First-principles data

Compound & Symmetry & System & Functional & Result \\
\hline
Pd3Ni3AgAu2In6 & R3 & - & HISS & calculated energy gap 0.0 eV \\
InAlAsSb & R3m & - & DFT (r2SCAN) & cell parameter a 4.334 Å; lattice parameter c 42.64 Å \\
Sb3AsS6 & - & sheet & DFT (LDA) & calculated widest gap in the density of states around EF 0.856 eV; calculated occupied-unoccupied gap 0.856 eV \\
Ta3Al2 & P4/mbm & (100) surface, 17.3 Å film & hybrid DFT (HSE06) & E_vac − EF 4.3 eV \\